Calculated properties

Crystal  Space group  Case  Functional  Remark  Result
nickel (Ni)  Fm-3m  free-standing wire, 0.47 nm across and running along [111],, 10-atom repeat unit  r2SCAN on rescaled PBEsol geometries  not checked against measurements  excess energy over the bulk crystal (0 K) 1.472 eV/atom; excess energy per nominal surface area (0 K) 2.64 J/m²
conversion of adsorbed Si2H6 to adsorbed SiH3SiH2 plus adsorbed hydrogen on Rh(211) covered beforehand by 1.7 hfac per nm²  -  1.78 nm² cell, hfac: hexafluoroacetylacetonate  r2SCAN+rVV10//rev-vdW-DF2  not checked against measurements; an adsorbed state may be short-lived; only a state on top of the layer, and a chemisorbed one may have been missed; it may split as it lands; the layer rearranges into a higher form than its reference, and a lower one may exist; an adsorbate has partly split; the layer has a lower arrangement that the search missed; the search may have missed a lower arrangement of the layer; the slab's lower magnetic state isn't used  reaction energy (each species adsorbed separately) -3.59 eV
regular hafnium–oxygen bond near the interface of monoclinic HfO2(001) on amorphous SiO2  -  0.1 Å into the monoclinic HfO2 from interface 2, total charge 0, reaction: among the atoms of Hf-O + H2, a step that breaks Si-O and H-H and forms Si-H, Si-O and O-H  HISS  one path at one site in one model; not checked against measurements  energy of the initial state relative to the neutral site alone and H2 in the gas 0.03 eV; energy of the final state relative to the neutral site alone and H2 in the gas 1.36 eV
an extra Mn atom in organosilicate glass (SiCOH) with two methyl groups to three Si  -  charge +2, Fermi level at mid-gap, mean over cells' lowest sites  DD-PBE0 on r2SCAN geometries  not checked against measurements; the glass is a bond-switching model  solution energy (against a free Mn atom) -1.52 eV